First-principles data

At the PBEsol on HSE06 geometries level, La on Zr's site in monoclinic ZrO2 (space group P21/c) (charge 0, spin 1/2, about C1 symmetry, nucleus: Zr with 7 O at 2.01 to 2.34 Å, 2.12 Å from the atom with the most spin) (remark: a lower, rearranged state exists) shows a ⁹¹Zr nuclear quadrupole coupling constant (NQCC) of -43.6 MHz and an atomic spin population (Voronoi partitioning) of -0.010 electrons.
At the PBEsol on HSE06 geometries level, interstitial O in HfZrO4 (space group Pc) (polar orthorhombic phase, Hf and Zr in alternate (001) planes, charge -1, spin 1/2, about C1 symmetry, nucleus: Zr with 8 O at 2.07 to 2.51 Å, 2.11 Å from the atom with the most spin) (remark: this charge is never the stable one) shows a ⁹¹Zr nuclear quadrupole coupling constant (NQCC) of -42.0 MHz and an atomic spin population (Voronoi partitioning) of -0.010 electrons.